DFT results

YAl$_3$N$_4$ (Cm, no. 8), Ag-for-Y substitution, an ordered alloy by HSE06 -> r$_{min}$(Ag–N), charge state q = +2 2.05 Å, off-centre displacement of the Ag atom at charge +2 0.71 Å, r$_{min}$(Ag–N), charge state q = 0 2.10 Å, off-centre displacement of the Ag atom at charge 0 0.11 Å, r$_{min}$(Ag–N), charge state q = -1 2.12 Å, off-centre displacement of the Ag atom at charge -1 0.12 Å